{"compound": "amorphous In-Zn oxide (In:Zn = 5:1)", "system": "O atom (bonded to 3 In; 3.56 Å from the defect) at an O vacancy (charge +2; the missing O was bonded to 4 In; nearest metals In at 2.3 Å, In at 2.7 Å, In at 2.7 Å, In at 2.8 Å and In at 3.4 Å)", "method": "DFT (r2SCAN)", "remark": "not checked against measurements; a learned potential made the glass; without the cell's charged background, about 0.2 eV higher per unit of positive charge; with the core hole its sign may differ", "initial-state O 1s binding-energy shift (relative to its element's mean in the defect-free film) [eV]": 0.05, "initial-state O 1s binding-energy shift (relative to the same atom without the defect) [eV]": 0.27}